{"compound": "cubic Sr2NF", "space_group": "Fd-3m", "system": "(001)-oriented surface, 5.3 Å thick film", "method": "HSE06", "conduction band minimum below the vacuum level [eV]": 1.4}
{"compound": "TiFe3Al2", "space_group": "P4/mmm", "system": "neutral C interstitial, 24-atom cell", "method": "r2SCAN", "DOS near E_F (about ±0.4 eV) [states/eV per atom]": 0.576, "spin polarization near the Fermi level [%]": -28.72, "net spin magnetisation per cell [μB]": 4.03, "maximum local spin moment [μB]": 2.095}
{"compound": "orthorhombic Sr3CaFePtO8", "space_group": "Amm2", "method": "r2SCAN", "remark": "doubtful: the cell and its end members may not have kept one structure", "mixing enthalpy with respect to Cmmm Sr4FePtO8 and Cmmm Ca4FePtO8 [meV atom⁻¹]": 8.868}
{"compound": "monoclinic Mg3PdIn", "space_group": "C2/m", "system": "(001)-oriented surface, 8.7 Å thick film", "method": "PBEsol", "workfunction [eV]": 4.0}
{"compound": "triclinic La6Sb2AsTe3", "space_group": "P-1", "system": "barium dopant on a lanthanum site (Ba_{La}) (next to 2 As, 1 Sb and 3 Te), 1-in-18 replacement", "method": "PBEsol", "DOS near E_F (about ±0.4 eV) [states/eV per atom]": 0.424}
{"compound": "hexagonal NaTlO2", "space_group": "P63/mmc", "system": "neutral oxygen-site vacancy (V_{O}), 32-atom cell, chemical potentials of the pure elements", "method": "LDA", "remark": "doubtful: it includes the strain energy of another functional's geometry", "E_form [eV]": 2.6}
{"compound": "rhombohedral MgZn2WO6", "space_group": "R3", "system": "neutral oxygen-site vacancy (V_{O}) (4-fold site), 40-atom supercell", "method": "RS-DDH", "theoretical widest band gap in the vicinity of the Fermi level [eV]": 2.614, "theoretical energy gap between occupied and unoccupied states [eV]": 2.614}
{"compound": "MnIr3", "space_group": "Pm-3m", "system": "neutral Mn-on-Ir antisite, 32-atom cell", "method": "r2SCAN", "DOS near E_F (about ±0.4 eV) [states/eV per atom]": 0.956, "spin polarization near the Fermi level [%]": 52.88, "net spin magnetisation per cell [μB]": 22.55, "maximum local spin moment [μB]": 3.600}